{"formula": "LaMg2GaGe", "sg": "I4mm", "xc": "r²SCAN", "n(La 5d) per atom summed over filled states": 2.3, "centre of gravity of the occupied La 5d states with respect to the Fermi energy [eV]": -2.08, "n(La 4f) per atom summed over filled states": 0.1, "centre of gravity of the occupied La 4f states with respect to the Fermi energy [eV]": -1.50, "n(Ga 4s) per atom summed over filled states": 1.3, "centre of gravity of the occupied Ga 4s states with respect to the Fermi energy [eV]": -6.52}
{"formula": "monoclinic Ge2AsTe6", "sg": "C2/c", "xc": "r²SCAN+rVV10", "n(Ge 4s) per atom summed over filled states": 1.7, "centre of gravity of the occupied Ge 4s states with respect to the Fermi energy [eV]": -8.00, "n(Ge 4p) per atom summed over filled states": 2.4, "centre of gravity of the occupied Ge 4p states with respect to the Fermi energy [eV]": -4.30, "n(As 4s) per atom summed over filled states": 1.9, "centre of gravity of the occupied As 4s states with respect to the Fermi energy [eV]": -10.82}
{"formula": "Ta5Mo2", "sg": "C2/m", "xc": "r²SCAN", "n(Ta 5d) per atom summed over filled states": 4.0, "centre of gravity of the occupied Ta 5d states with respect to the Fermi energy [eV]": -1.93, "n(Mo 4d) per atom summed over filled states": 5.3, "centre of gravity of the occupied Mo 4d states with respect to the Fermi energy [eV]": -2.08}
{"formula": "cubic Rb2TlRhF6", "sg": "Fm-3m", "xc": "r²SCAN", "n(Rh 4d) per atom summed over filled states": 7.1, "occupied Rh 4d band center relative to the valence band maximum [eV]": -1.65, "n(F 2p) per atom summed over filled states": 5.6, "occupied F 2p band center relative to the valence band maximum [eV]": -4.16}